Calculated properties

r2SCAN+rVV10 run on silicon oxycarbide (amorphous, 9 at% C, 0 at% H, model formula Si42C10O64), reaction Si-O + CH3OH → Si-OCH3 + H-O of one molecule with one Si-O bond, single 1.67 Å bond picked for low TS energy, attacked Si 4-fold coordinated by O, leaving O 2-fold coordinated by Si, bond angle at that O 158° (remark: this method missed its lab check on reaction energies; the glass is a bond-switching model) finished: Gibbs free energy of reaction at 25 °C with each gas at 1 bar = -0.76 eV, Gibbs free energy of reaction at 400 °C with each gas at 1 bar = -0.14 eV, Gibbs free energy of reaction at 900 °C with each gas at 1 bar = 0.64 eV
DFT-r2SCAN run on AlN, Ag_Al center, total magnetic moment 3 μB for q = +1 and 2 μB for q = 0 (remark: such values missed their lab check) finished: free-to-bound emission linewidth at 0 K (electron capture in charge state +1) = 0.42 eV
HSE06 ΔSCF run on Al2O3-on-Al0.25Ga0.75N heterostructure with (0001) substrate orientation, Ga atom (bonded to 3 N at 1.94 to 1.97 Å and 1 S at 2.27 Å; bonded to the added S; 1.5 Å into the Al0.25Ga0.75N from the interface at the N face (000-1) of Al0.25Ga0.75N) at an N dangling bond (backed by three Ga) with S in place of the N (charge 0; 0.5 Å into the Al0.25Ga0.75N from the interface at the N face (000-1) of Al0.25Ga0.75N) in a stack (remark: atoms' shifts narrowly missed their lab check; one small model of the interface; the glass has partly ordered) finished: Ga 2p core-level shift relative to the same atom in the defect-free structure = 0.07 eV
DD-PBE0 on HSE06 geometries run on 4H-SiC [P63mc], vanadium at the Si position paired with H in an interstitial position, 4H, quasi-cubic Si site, q = +1, S = 1/2, approx. C1 symmetry finished: spin population summed over all C atoms = 0.03 electrons, spin population summed over all H atoms = 0.03 electrons, spin population summed over all Si atoms = 0.05 electrons, spin population summed over all V atoms = 0.90 electrons
rev-vdW-DF2 run on an antiparallel bilayer of MgI2 in AbC AcB stacking, sites lettered from the bottom, anions in capitals (remark: not checked against measurements) finished: electrostatic potential difference (vacuum above minus vacuum below) = 8.2 mV, ω_shear (rigid layers) = 12.7 cm⁻¹, rigid-layer breathing mode frequency = 25.9 cm⁻¹, average electrostatic potential at the top-layer atoms relative to the bottom-layer atoms = 7.2 mV
PBEsol on HSE06 geometries run on m-ZrO2, Si_Zr-V_O, charge -1, spin 1/2, on the O site with 3 Zr at a mean 2.09 Å, about C1 symmetry, nucleus: O with 3 Zr at 2.06 to 2.15 Å, 2.95 Å from the atom with the most spin finished: isotropic ¹⁷O HFCC = -10.4 MHz, ¹⁷O anisotropic HFCC A_aniso (A∥ = A_iso + 2A_aniso) = -0.89 MHz, ¹⁷O quadrupole coupling constant = -0.97 MHz, local spin population from Voronoi analysis = 0.019 electrons
DFT-HSE06 run on Si, C_Si-In_Si, charge 0, spin 1/2, about Cs symmetry, nucleus: Si with 4 Si at 2.34 to 2.36 Å, 2.34 Å from the atom with the most spin, mean of 2 alike (remark: the cell is far too small for this state) finished: local spin population from Voronoi analysis = 0.030 electrons, integrated p spin density inside the atomic PAW sphere = 0.012 electrons, d-projected spin magnetization within the atom's PAW sphere = 0.002 electrons
LAK on r2SCAN geometries run on indium zinc oxide (amorphous, 1 In per 1 Zn), In atom (bonded to 6 O at 2.14 to 2.29 Å), pristine structure from quench run 6 (remark: such values missed their lab check, which had only other elements; a learned potential made the glass) finished: quadrupole coupling constant C_Q of ¹¹⁵In = -77 MHz